Calculated properties

FeCu2Ga4 [I4/mmm] (lattice fixed to that of FeCu2Al4) was studied in HSE06 hybrid DFT (remark: without LO-TO splitting), where its maximum zone-center phonon frequency (no LO-TO splitting) equals 298 cm⁻¹.
Zn3SSeTe [Imm2] was studied in DFT (PBEsol) (remark: without LO-TO splitting), where its maximum zone-center phonon frequency (no LO-TO splitting) equals 279 cm⁻¹.